Q: What does HSE06 + SOC give for Ba5Cd2Sb4O2 [C2/m]?
A: The carrier concentration n = p in the undoped material at 300 K is 9.7e+15 cm⁻³, the carrier concentration n = p in the undoped material at 600 K is 1.2e+18 cm⁻³ and the carrier concentration n = p in the undoped material at 900 K is 7.9e+18 cm⁻³.

Task: estimate the HSE06 + SOC result for AuSbTe [C2/c, no. 15].
Answer: carrier concentration n = p in the undoped material at 300 K 1.8e+16 cm⁻³, carrier concentration n = p in the undoped material at 600 K 2.7e+18 cm⁻³ and carrier concentration n = p in the undoped material at 900 K 1.9e+19 cm⁻³

Task: estimate the HSE06 + SOC result for Ag3AsSe4 [I-42m, no. 121].
Answer: carrier concentration n = p in the undoped material at 300 K 8e+13 cm⁻³, carrier concentration n = p in the undoped material at 600 K 6.8e+16 cm⁻³ and carrier concentration n = p in the undoped material at 900 K 1.1e+18 cm⁻³

Task: estimate the HSE06 + SOC result for indium monotelluride [R3m, no. 160].
Answer: carrier concentration n = p in the undoped material at 600 K 3.3e+15 cm⁻³ and carrier concentration n = p in the undoped material at 900 K 1.3e+17 cm⁻³

Q: What does r²SCAN + SOC give for BaCuSb [P6_3/mmc, no. 194] (remark: The undoped crystal's own electrons and holes change the coefficient by 10 μV/K or more up to 10²⁰ per cm³ at 300 K, up to 10²⁰ at 600 K and up to 10²⁰ at 900 K, and the second set's often at heavier doping and lower temperature too. Those values, of which some even have their sign reversed, hang on the overlap, and on giving electrons and holes the same relaxation time. r2SCAN can close a real gap. HSE06 gives these bands no gap)?
A: The carrier concentration n = p in the undoped material at 300 K is 6.6e+19 cm⁻³, the carrier concentration n = p in the undoped material at 600 K is 9.3e+19 cm⁻³ and the carrier concentration n = p in the undoped material at 900 K is 1.4e+20 cm⁻³.

Task: estimate the HSE06 + SOC result for CuS3Sb [R-3, no. 148].
Answer: carrier concentration n = p in the undoped material at 600 K 1.3e+16 cm⁻³ and carrier concentration n = p in the undoped material at 900 K 5.2e+17 cm⁻³

Task: estimate the r²SCAN + SOC result for ZnP2 [Pna21].
Answer: carrier concentration n = p in the undoped material at 900 K 8.2e+15 cm⁻³

Q: What does HSE06 + SOC give for BLuPt2 [P6_222, no. 180]?
A: The carrier concentration n = p in the undoped material at 300 K is 3.1e+20 cm⁻³, the carrier concentration n = p in the undoped material at 600 K is 3.9e+20 cm⁻³ and the carrier concentration n = p in the undoped material at 900 K is 5e+20 cm⁻³.

Q: What does HSE06 + SOC give for Se4SnTe [P2/m, no. 10]?
A: The carrier concentration n = p in the undoped material at 300 K is 2.2e+17 cm⁻³, the carrier concentration n = p in the undoped material at 600 K is 5.8e+18 cm⁻³ and the carrier concentration n = p in the undoped material at 900 K is 2.2e+19 cm⁻³.

Q: What does r²SCAN + SOC give for ThCu2Si2 [I4/mmm] (remark: The undoped crystal's own electrons and holes change the coefficient by 10 μV/K or more up to 10²¹ per cm³ at 300 K, up to 10²¹ at 600 K and up to 10²¹ at 900 K, and the second set's often at heavier doping and lower temperature too. Those values, of which some even have their sign reversed, hang on the overlap, and on giving electrons and holes the same relaxation time. r2SCAN can close a real gap)?
A: The carrier concentration n = p in the undoped material at 300 K is 1.8e+21 cm⁻³, the carrier concentration n = p in the undoped material at 600 K is 1.9e+21 cm⁻³ and the carrier concentration n = p in the undoped material at 900 K is 2e+21 cm⁻³.

Task: estimate the r²SCAN + SOC result for titanium trisulfide [Cmcm, no. 63] (remark: The undoped crystal's own electrons and holes change the coefficient by 10 μV/K or more up to 10¹⁹ per cm³ at 600 K and up to 10¹⁹ at 900 K, and the second set's often at heavier doping and lower temperature too. Those values hang on the gap, and on giving electrons and holes the same relaxation time. r2SCAN usually makes a gap too narrow. HSE06 gives these bands a gap of 1.00 eV).
Answer: carrier concentration n = p in the undoped material at 300 K 9e+15 cm⁻³, carrier concentration n = p in the undoped material at 600 K 1.5e+18 cm⁻³ and carrier concentration n = p in the undoped material at 900 K 1.1e+19 cm⁻³

Task: estimate the r²SCAN + SOC result for BiMgO3 [Pnma] (remark: The undoped crystal's own electrons and holes change the coefficient by 10 μV/K or more up to 10²¹ per cm³ at 300 K, up to 10²¹ at 600 K and up to 10²¹ at 900 K, and the second set's often at heavier doping and lower temperature too. Those values hang on the overlap, and on giving electrons and holes the same relaxation time. r2SCAN can close a real gap. HSE06 gives these bands no gap).
Answer: carrier concentration n = p in the undoped material at 300 K 3.5e+20 cm⁻³, carrier concentration n = p in the undoped material at 600 K 7.5e+20 cm⁻³ and carrier concentration n = p in the undoped material at 900 K 1.2e+21 cm⁻³

Task: estimate the r²SCAN + SOC result for BPrPt3 [P4mm, no. 99] (remark: The undoped crystal's own electrons and holes change the coefficient by 10 μV/K or more up to 10²¹ per cm³ at 300 K, up to 10²¹ at 600 K and up to 10²¹ at 900 K, and the second set's often at heavier doping and lower temperature too. Those values, of which some even have their sign reversed, hang on the overlap, and on giving electrons and holes the same relaxation time. r2SCAN can close a real gap. In the DFT code and without spin-orbit coupling, HSE06 gives these bands no gap).
Answer: carrier concentration n = p in the undoped material at 300 K 1.9e+21 cm⁻³, carrier concentration n = p in the undoped material at 600 K 1.9e+21 cm⁻³ and carrier concentration n = p in the undoped material at 900 K 1.9e+21 cm⁻³

Task: estimate the r²SCAN + SOC result for As4Be2SiSn [I-4, no. 82] (remark: The undoped crystal's own electrons and holes change the coefficient by 10 μV/K or more up to 10¹⁸ per cm³ at 900 K, and the second set's often at heavier doping and lower temperature too. Those values hang on the gap, and on giving electrons and holes the same relaxation time. r2SCAN usually makes a gap too narrow. HSE06 gives these bands a gap of 1.20 eV).
Answer: carrier concentration n = p in the undoped material at 600 K 4.6e+15 cm⁻³ and carrier concentration n = p in the undoped material at 900 K 1.7e+17 cm⁻³

Q: What does HSE06 + SOC give for GeOSr3 [Imma, no. 74]?
A: The carrier concentration n = p in the undoped material at 300 K is 6e+13 cm⁻³, the carrier concentration n = p in the undoped material at 600 K is 6.1e+16 cm⁻³ and the carrier concentration n = p in the undoped material at 900 K is 9.2e+17 cm⁻³.

Q: What does HSE06 + SOC give for P2S3Se3Sn [R3, no. 146]?
A: The carrier concentration n = p in the undoped material at 900 K is 1.5e+16 cm⁻³.

Q: What does HSE06 + SOC give for cubic perovskite RbPbCl3 [Pm-3m]?
A: The carrier concentration n = p in the undoped material at 900 K is 2e+15 cm⁻³.

Task: estimate the HSE06 + SOC result for RbSb2Se4 [P-1, no. 2].
Answer: carrier concentration n = p in the undoped material at 900 K 1.1e+16 cm⁻³

Q: What does r²SCAN + SOC give for NiP4Si3 [I-42m, no. 121] (remark: The undoped crystal's own electrons and holes change the coefficient by 10 μV/K or more up to 10¹⁹ per cm³ at 600 K and up to 10²⁰ at 900 K, and the second set's often at heavier doping and lower temperature too. Those values hang on the gap, and on giving electrons and holes the same relaxation time. r2SCAN usually makes a gap too narrow. HSE06 gives these bands a gap of 0.90 eV)?
A: The carrier concentration n = p in the undoped material at 300 K is 6.3e+15 cm⁻³, the carrier concentration n = p in the undoped material at 600 K is 1.5e+18 cm⁻³ and the carrier concentration n = p in the undoped material at 900 K is 1.4e+19 cm⁻³.

Task: estimate the r²SCAN + SOC result for ordered Mg0.25Hg0.75Se [I-42m, no. 121] (remark: The undoped crystal's own electrons and holes change the coefficient by 10 μV/K or more up to 10¹⁹ per cm³ at 600 K and up to 10²⁰ at 900 K, and the second set's often at heavier doping and lower temperature too. Those values, of which some even have their sign reversed, hang on the gap, and on giving electrons and holes the same relaxation time. r2SCAN usually makes a gap too narrow. HSE06 gives these bands a gap of 0.69 eV).
Answer: carrier concentration n = p in the undoped material at 300 K 2.1e+16 cm⁻³, carrier concentration n = p in the undoped material at 600 K 7.4e+17 cm⁻³ and carrier concentration n = p in the undoped material at 900 K 3.4e+18 cm⁻³

Task: estimate the HSE06 + SOC result for Bi2Sb2Te3Se3 [R3m].
Answer: carrier concentration n = p in the undoped material at 300 K 6.6e+17 cm⁻³, carrier concentration n = p in the undoped material at 600 K 6.4e+18 cm⁻³ and carrier concentration n = p in the undoped material at 900 K 2.1e+19 cm⁻³

Task: estimate the HSE06 + SOC result for Ga2Te5 [I4/m].
Answer: carrier concentration n = p in the undoped material at 900 K 2.5e+16 cm⁻³

Q: What does r²SCAN + SOC give for Bi2Cu2O2SSe [P4mm, no. 99] (remark: The undoped crystal's own electrons and holes change the coefficient by 10 μV/K or more up to 10¹⁸ per cm³ at 300 K, up to 10¹⁹ at 600 K and up to 10²⁰ at 900 K, and the second set's often at heavier doping and lower temperature too. Those values, of which some even have their sign reversed, hang on the gap, and on giving electrons and holes the same relaxation time. r2SCAN usually makes a gap too narrow. HSE06 gives these bands a gap of 0.82 eV)?
A: The carrier concentration n = p in the undoped material at 300 K is 4.5e+16 cm⁻³, the carrier concentration n = p in the undoped material at 600 K is 3.7e+18 cm⁻³ and the carrier concentration n = p in the undoped material at 900 K is 2.3e+19 cm⁻³.

Q: What does HSE06 + SOC give for alpha-strontium disilicide?
A: The carrier concentration n = p in the undoped material at 300 K is 1.2e+19 cm⁻³, the carrier concentration n = p in the undoped material at 600 K is 5.7e+19 cm⁻³ and the carrier concentration n = p in the undoped material at 900 K is 1.3e+20 cm⁻³.

Task: estimate the HSE06 + SOC result for AlSe2Tl [I4/mcm, no. 140].
Answer: carrier concentration n = p in the undoped material at 600 K 1.6e+16 cm⁻³ and carrier concentration n = p in the undoped material at 900 K 3.8e+17 cm⁻³

Q: What does r²SCAN + SOC give for tetradymite-type Sb2SeTe2 [R-3m, no. 166] (remark: The undoped crystal's own electrons and holes change the coefficient by 10 μV/K or more up to 10¹⁸ per cm³ at 300 K, up to 10¹⁹ at 600 K and up to 10²⁰ at 900 K, and the second set's often at heavier doping and lower temperature too. Those values hang on the gap, and on giving electrons and holes the same relaxation time. r2SCAN usually makes a gap too narrow. HSE06 gives these bands a gap of 0.03 eV)?
A: The carrier concentration n = p in the undoped material at 300 K is 1.6e+17 cm⁻³, the carrier concentration n = p in the undoped material at 600 K is 2.1e+18 cm⁻³ and the carrier concentration n = p in the undoped material at 900 K is 1e+19 cm⁻³.

Task: estimate the r²SCAN + SOC result for CdK2Pb [Cmcm, no. 63] (remark: The undoped crystal's own electrons and holes change the coefficient by 10 μV/K or more up to 10¹⁸ per cm³ at 300 K, up to 10²⁰ at 600 K and up to 10²⁰ at 900 K, and the second set's often at heavier doping and lower temperature too. Those values, of which some even have their sign reversed, hang on the gap, and on giving electrons and holes the same relaxation time. r2SCAN usually makes a gap too narrow. HSE06 gives these bands a gap of 0.36 eV).
Answer: carrier concentration n = p in the undoped material at 300 K 5.4e+17 cm⁻³, carrier concentration n = p in the undoped material at 600 K 1.7e+19 cm⁻³ and carrier concentration n = p in the undoped material at 900 K 7.2e+19 cm⁻³

Q: What does r²SCAN + SOC give for AgAs2Ga3Se2 [P-4m2, no. 115] (remark: The undoped crystal's own electrons and holes change the coefficient by 10 μV/K or more up to 10¹⁸ per cm³ at 600 K and up to 10¹⁹ at 900 K, and the second set's often at heavier doping and lower temperature too. Those values, of which some even have their sign reversed, hang on the gap, and on giving electrons and holes the same relaxation time. r2SCAN usually makes a gap too narrow. HSE06 gives these bands a gap of 0.87 eV)?
A: The carrier concentration n = p in the undoped material at 300 K is 1.2e+15 cm⁻³, the carrier concentration n = p in the undoped material at 600 K is 2.3e+17 cm⁻³ and the carrier concentration n = p in the undoped material at 900 K is 1.8e+18 cm⁻³.

Q: What does r²SCAN + SOC give for Ba7F8In2Se6 [C2/m, no. 12]?
A: The carrier concentration n = p in the undoped material at 900 K is 4.3e+15 cm⁻³.

Task: estimate the HSE06 + SOC result for BiCaO3 [P2_1/c, no. 14].
Answer: carrier concentration n = p in the undoped material at 900 K 2.1e+16 cm⁻³

Task: estimate the r²SCAN + SOC result for Ga2Te2S [Imm2].
Answer: carrier concentration n = p in the undoped material at 900 K 4.2e+15 cm⁻³

Q: What does HSE06 + SOC give for Ag3BiCd2O6 [C2/m, no. 12]?
A: The carrier concentration n = p in the undoped material at 600 K is 7.6e+16 cm⁻³ and the carrier concentration n = p in the undoped material at 900 K is 1.5e+18 cm⁻³.